With PBEsol on r2SCAN+rVV10 geometries, we obtain for a ferroelectric Pca2_1 Hf0.5Zr0.5O2(001) film sandwiched between Mo(111) electrodes under short-circuit conditions (8 cation layers thick, ordered alloy, bcc Mo strained to match the film, abrupt interfaces, single domain, polarization referenced to cubic fluorite) (remark: not checked against measurements; the electrode is strained by up to 6.3%; an electrode reconstructed) an out-of-plane electric field in the film (negative if it opposes the polarization) of 4.1 MV/cm.